Computed values

* In7PAs4Sb2 (P1), As_In× defect (site 4 of 7), 28-atom simulation cell, with respect to the elemental phases: r2SCAN+D4+SOC (remark: doubtful: it includes the strain energy of another functional's geometry) defect formation energy 2.0 eV
* La6Sb2AsTe3 (P-1), neutral As-on-Sb antisite, 36-atom cell, from the pure elements: r2SCAN defect formation energy -0.7 eV
* VMo2TaS8 (P-6m2), Ta_Mo× defect, 36-atom simulation cell, with respect to the elemental phases: SevenNet-0 (machine-learned potential) (remark: doubtful: it includes the strain energy of another functional's geometry) defect formation energy -0.5 eV
* MgPt2Ga (P4/mmm), Mg_Pt× defect, 32-atom simulation cell, with respect to the elemental phases: PET-OMat-S (machine-learned potential) defect formation energy 1.2 eV
* LaPd4P2 (P4_2/mnm), P_Pd× defect, 28-atom simulation cell, with respect to the elemental phases: r2SCAN defect formation energy 0.8 eV
* Y2Zn2In (P4/mbm), C_i× defect, 30-atom simulation cell, with respect to the elemental phases: PBEsol defect formation energy 1.0 eV
* TiCoSi (P4/nmm), Co_Si× defect, 24-atom simulation cell, with respect to the elemental phases: mBEEF defect formation energy 2.4 eV
* SrMg8Ir4 (I4/mmm), neutral B interstitial, 52-atom cell, from the pure elements: optB88-vdW (remark: doubtful: it includes the strain energy of another functional's geometry) defect formation energy 0.6 eV
* WRuCo2 (P4/mmm), v_Co× defect, 32-atom simulation cell, with respect to the elemental phases: SevenNet-0 (machine-learned potential) defect formation energy 2.0 eV
* D019 WIr3, v_W× defect, Ir-rich limit, 24-atom supercell: PET-MAD-S 1.6 (machine-learned potential) defect formation energy 1.7 eV
* cotunnite-type EuCl2, Li_i× defect, Eu-rich limit, 24-atom supercell: N12 (remark: doubtful: it includes the strain energy of another functional's geometry) defect formation energy 2.0 eV
* MgTi2Pt2CuZn2 (P-4m2), v_Pt× defect (8-fold site), 32-atom simulation cell, with respect to the elemental phases: optB88-vdW (remark: doubtful: it includes the strain energy of another functional's geometry) defect formation energy 3.1 eV
* Ti3NTe (Cmcm), H_i× defect, 30-atom simulation cell, with respect to the elemental phases: HSE06 (remark: doubtful: it includes the strain energy of another functional's geometry) defect formation energy -0.4 eV
* Mn2CoPd2Ni3 (Pmm2), v_Mn× defect (next to 2 Co, 4 Ni and 6 Pd), 32-atom simulation cell, with respect to the elemental phases: PBEsol defect formation energy 1.9 eV
* Ca2Ni4ZnP3 (P-4m2), neutral P-on-Ni antisite (site 1 of 3), 30-atom cell, from the pure elements: PBEsol defect formation energy 1.7 eV
* Ir3Rh (P4/mmm), v_Ir× defect (next to 12 Ir), Ir-rich limit, 32-atom supercell: SevenNet-0 (machine-learned potential) defect formation energy 1.5 eV
* TiPt2S2Se4 (P-3m1), v_Se× defect (site 2 of 2), 36-atom simulation cell, with respect to the elemental phases: r2SCAN (remark: doubtful: it includes the strain energy of another functional's geometry) defect formation energy 1.7 eV
* Hf2NiSi2 (C2/m), neutral Ni vacancy, 30-atom cell, from the pure elements: r2SCAN defect formation energy 2.0 eV
* YPdGa2Al4 (P4/mmm), Ga_i× defect, 32-atom simulation cell, with respect to the elemental phases: MS1 (remark: doubtful: it includes the strain energy of another functional's geometry) defect formation energy 1.8 eV
* Sc8C5 (C2/m), v_C× defect (site 1 of 3), Sc-rich limit, 26-atom supercell: r2SCAN+D3(BJ)-ATM defect formation energy -0.6 eV
* Nb4B2SnP (P-6m2), v_P× defect, 32-atom simulation cell, with respect to the elemental phases: SOGGA (remark: doubtful: it includes the strain energy of another functional's geometry) defect formation energy 4.1 eV
* Sc4RuIr3 (I4/mmm), Ru_Ir× defect (site 2 of 2), 32-atom simulation cell, with respect to the elemental phases: PBEsol defect formation energy 0.9 eV
* Sc6Sn2O (P-3m1), Sc_Sn× defect, 27-atom simulation cell, with respect to the elemental phases: r2SCAN-L (remark: doubtful: it includes the strain energy of another functional's geometry) defect formation energy 2.0 eV
* Sb2SeTe2, Te_Se× defect in a sheet, 20-atom simulation cell, with respect to the elemental phases: r2SCAN defect formation energy 0.1 eV